Se$_{\mathrm{P}}$ in Ba$_5$Bi$_2$P [#2] (1 in every 4 substituted) was studied in HSE, where its substitution energy E$_{sub}$ equals -1.46 eV. W$_{\mathrm{Hf}}$ (site 3 of 4) in ordered HfTa$_{0.25}$Nb$_{0.75}$N$_2$ [#6] (1 in every 8 substituted) was studied in PET-MAD-S 1.6 (machine-learned potential), where its substitution energy E$_{sub}$ equals 3.50 eV. Within optPBE-vdW, Cd$_{\mathrm{Ca}}$ (16-fold site) in Ca$_3$PdZn$_8$ [#12] (1 in every 9 substituted) is found to have a substitution energy E$_{sub}$ of 0.64 eV. Within HSE, Cd$_{\mathrm{Mn}}$ in Ca$_2$MnSbO$_6$ [#11] (1 in every 4 substituted) (remark: not the ground state; doubtful: the cell isn't fully relaxed) is found to have a substitution energy E$_{sub}$ of 3.81 eV. C$_{\mathrm{O}}$ in LaSnO [#129] (1 in every 8 substituted) was studied in SevenNet-0 (machine-learned potential), where its substitution energy E$_{sub}$ equals 7.23 eV. Within r²SCAN, Ca$_{\mathrm{Mg}}$ (next to 1 Bi, 1 In and 10 Mg) in Mg$_{14}$InBi [#187] (1 in every 42 substituted) is found to have a substitution energy E$_{sub}$ of -0.28 eV. Within DFT-LDA, N$_{\mathrm{O}}$ in Al$_2$CO [#122] (1 in every 8 substituted) (remark: doubtful: it includes the strain energy of another functional's geometry) is found to have a substitution energy E$_{sub}$ of 3.93 eV. Li substituting for Be in SrBeF4 [P21/c] (1 in 8) was studied in r²SCAN, where its substitution energy E$_{sub}$ equals 5.57 eV. Within GGA-PBEsol, Pt$_{\mathrm{Ir}}$ in V$_2$Ru$_3$Ir$_3$ [#187] (1 in every 9 substituted) is found to have a substitution energy E$_{sub}$ of -0.06 eV. Ga substituting for Cr (4-fold site) in Cr23C6 [Fm-3m] (1 in 23) was studied in HSE, where its substitution energy E$_{sub}$ equals -0.75 eV. W$_{\mathrm{Al}}$ (site 2 of 2) in D022 NbAl$_3$ (1 in every 27 substituted) was studied in GGA-PBEsol, where its substitution energy E$_{sub}$ equals 2.57 eV. Within HSE, In substituting for Ti (site 1 of 2) in Hf2ZrTi2S10 [P3m1] (1 in 6) (remark: doubtful: it includes the strain energy of another functional's geometry) is found to have a substitution energy E$_{sub}$ of 4.09 eV. Within GGA-PBEsol, Zr$_{\mathrm{K}}$ in KNbO$_3$ [#6] (1 in every 6 substituted) is found to have a substitution energy E$_{sub}$ of -0.20 eV. Within BLYP, Cd$_{\mathrm{W}}$ in D019 WIr$_3$ (1 in every 6 substituted) (remark: doubtful: it includes the strain energy of another functional's geometry) is found to have a substitution energy E$_{sub}$ of 1.54 eV. Ge$_{\mathrm{In}}$ (site 1 of 2) in Na$_3$InP$_2$ [#14] (1 in every 8 substituted) was studied in GGA-PBEsol (remark: doubtful), where its substitution energy E$_{sub}$ equals 0.71 eV. H substituting for O (6-fold site) in tetragonal SrHfO3 [I4/mcm] (1 in 18) was studied in r²SCAN, where its substitution energy E$_{sub}$ equals 6.76 eV. Within SevenNet-l3i5 (machine-learned potential), Si$_{\mathrm{Bi}}$ (4-fold site) in Ba$_2$Pd$_4$SbBi$_3$ [#21] (1 in every 9 substituted) is found to have a substitution energy E$_{sub}$ of -0.19 eV. Within r²SCAN, Se substituting for O (site 2 of 2) in fergusonite LaNbO4 [C2/c] (1 in 16) (remark: doubtful: it includes the strain energy of another functional's geometry) is found to have a substitution energy E$_{sub}$ of 4.67 eV. Cd$_{\mathrm{Ga}}$ in CuGaSiSe$_4$ [#82] (1 in every 5 substituted) was studied in PBEsol+D3(BJ) (remark: doubtful: it includes the strain energy of another functional's geometry), where its substitution energy E$_{sub}$ equals 1.10 eV. Within N12, Br$_{\mathrm{Te}}$ (site 2 of 5) in Pb$_5$Cd$_2$Se$_2$Te$_5$ [#8] (1 in every 15 substituted) (remark: doubtful: it includes the strain energy of another functional's geometry) is found to have a substitution energy E$_{sub}$ of -0.39 eV. Sb$_{\mathrm{Se}}$ in BSeS [#2] (1 in every 12 substituted) was studied in DFT-LDA (remark: doubtful: it includes the strain energy of another functional's geometry), where its substitution energy E$_{sub}$ equals 1.31 eV. Within r2SCAN+rVV10, Sn$_{\mathrm{P}}$ in enargite-type Cu$_3$PSe$_4$ (1 in every 4 substituted) is found to have a substitution energy E$_{sub}$ of -0.83 eV. Ga$_{\mathrm{Cd}}$ in ordered Cd$_{0.5}$Hg$_{0.5}$S [#122] (1 in every 8 substituted) was studied in GGA-PBEsol, where its substitution energy E$_{sub}$ equals 0.19 eV. Zr$_{\mathrm{Ga}}$ in wolframite-type GaTaO$_4$ (1 in every 4 substituted) was studied in r2SCAN+rVV10, where its substitution energy E$_{sub}$ equals -2.71 eV.